First-principles data

At the HSE06 on r2SCAN geometries level, a Ga atom (bonded to 5 O; 3.82 Å from the defect) at an O vacancy (charge 0; the missing O was bonded to 3 In and 1 Zn; nearest metals Zn at 1.6 Å, In at 1.6 Å, In at 2.3 Å, In at 2.5 Å and Ga at 3.6 Å) in non-crystalline InGaZnO4 (remark: such values missed their lab check; a learned potential made the glass; the sign means little, as η is near 1) shows a quadrupole coupling C_Q of ⁷¹Ga of 14.1 MHz.